DFT results

[DFT-LDA] TaNb₅C₆ [P-6]: density of states within about 0.4 eV of the Fermi level = 0.549 states/eV per atom
[PET-MAD-S 1.6 (machine-learned potential)] Sr₂SnPbSi [Pm], in the Sr₂SnSiGe lattice (remark: without LO-TO splitting): highest zone-center phonon frequency = 332 cm-1
[r2SCAN meta-GGA] Sr₂NaLaIr [P4/mmm]: density of states within about 0.2 eV of the Fermi level = 0.591 states/eV per atom, Drude plasma energy (mean over directions) = 2.917 eV, Drude plasma energy (in the basal plane) = 2.924 eV, Drude plasma energy (along c) = 2.903 eV, resistivity times mean free path, ρλ (mean over directions) = 29.06 10⁻¹⁶ Ω m², resistivity times mean free path, ρλ (in the basal plane) = 28.55 10⁻¹⁶ Ω m²
[BLYP] Ti₄TaAg₃ [P4/mmm] (remark: doubtful: it includes the strain energy of another functional's geometry): formation energy = 0.07 eV/atom
[PET-OMAD-S+D3(BJ) (machine-learned potential)] rhombohedral tricalcium silicate, biaxial ε∥ = -1.2%, (10-10) plane: energy relative to the unstrained cell = 2.211 meV/atom, mean in-plane stress, positive in tension = -2.316 GPa
[r2SCAN meta-GGA] ZnGa₂STe₂Se [P1], biaxial ε∥ = +0.8%, (100) plane: lattice constant a = 5.732 Å, lattice constant b = 5.879 Å, lattice constant c = 6.918 Å, density = 5.011 g/cm³, mean distance to the nearest neighbour = 2.431 Å, shortest distance from S to its first shell of neighbours = 2.320 Å
[r²SCAN+rVV10] HfW₂N₂ [Immm]: formation energy = -0.71 eV/atom
[PET-OMat-S (machine-learned potential)] Ru₃Ni₂ [Cmmm]: bulk modulus = 248 GPa
[PET-OMAD-S (machine-learned potential)] L10 NbIr, biaxial ε∥ = -0.8%, (110) plane: lowest optical phonon at the zone centre (negative if imaginary) = 149.6 cm⁻¹
[r2SCAN meta-GGA] In₄GaAsSb₄ [R3m], at a pressure of 1.5 GPa: lattice constant a = 4.471 Å, lattice constant c = 54.85 Å, density = 5.725 g/cm³, mean distance to the nearest neighbour = 2.700 Å, shortest distance from As to its first shell of neighbours = 2.625 Å, longest distance from As to its first shell of neighbours = 2.694 Å
[DFT (PBEsol)] YNi2B2 [C2/c]: volume = 11.8 Å³/atom
[optB86b-vdW] SnGe7 [P-4m2]: volume = 25.3 Å³/atom
[DSH] Ga₂AlBP₄ [P3m1], (10-10) in-plane biaxial strain of +3%, no out-of-plane cell relaxation: calculated smallest direct gap = 1.291 eV
[SevenNet-0 (machine-learned potential)] indium niobate [I4₁/a]: formation energy = -2.13 eV/atom
[DFT (PBEsol)] PbCdSn₂Te₃Se [Pmmm]: elastic Debye temperature = 196.9 K
[PET-MAD-S 1.6 (machine-learned potential)] HfVN₂ [P-6]: elastic constant C44 = 130.6 GPa, Poisson's ratio (Hill average) = 0.227, longitudinal speed of sound in a polycrystal = 6.971 km/s, transverse speed of sound in a polycrystal = 4.141 km/s, elastic Debye temperature = 629.2 K
[r2SCAN meta-GGA] aluminum [P6/mmm]: density = 2.717 g/cm³, mean distance to the nearest neighbour = 2.671 Å, lattice constant a = 4.562 Å, lattice constant c = 2.745 Å, mean distance from the Al site to its first shell of neighbours = 2.876 Å; vs experiment: Al (cubic, Fm-3m): density = 2.7 g/cm³ (293 K)
[r2SCAN meta-GGA] indium arsenate [I4₁/amd]: calculated smallest direct gap = 2.693 eV
[BEEF-vdW] ZrIr₂Ni [P4/mmm]: resistivity times mean free path, ρλ (in the basal plane) = 7.967 10⁻¹⁶ Ω m², resistivity times mean free path, ρλ (along c) = 11.24 10⁻¹⁶ Ω m²
[HSE06 hybrid DFT] platinum monoboride [I4/mmm]: density of states within about 0.4 eV of the Fermi level = 0.076 states/eV per atom
[WC] TiGa₂Al [I4/mmm]: volume = 15.4 Å³/atom
[PET-OMat-S+D3(BJ) (machine-learned potential)] Te₄Bi₃AsSe₂ [Cm] (remark: without LO-TO splitting): highest zone-center phonon frequency = 182 cm-1
[RPA@r²SCAN] NiPdAg₄ [Pmmm]: formation energy = 0.08 eV/atom
[DFT (PBEsol)] CaOs₂Al₃ [P4/mmm]: density of states within about 0.2 eV of the Fermi level = 0.696 states/eV per atom, shear modulus (Hill average) = 70.54 GPa, Young's modulus (Hill average) = 176.8 GPa, elastic constant C11 = 203.6 GPa, elastic constant C12 = 95.38 GPa, elastic constant C13 = 85.98 GPa